Simulation summary

The reaction O-AlMeCl* + H → O-AlMe* + HCl (ligand's removal by a hydrogen atom; following O-H* + AlMe2Cl → O-AlMeCl* + CH4; the grafted Al is bonded to one O and one OH of the surface) on α-cristobalite SiO2(101) with 4.9 single silanols per nm² (1.63 nm² cell) was studied in r2SCAN+rVV10, where its ZPE contribution to Ea (from the adsorbed state) equals 0.06 eV, its change in zero-point energy from the separated reactants to the transition state equals 0.10 eV and its zero-point contribution to the reaction energy, with reactants and products each at infinite separation equals 0.12 eV.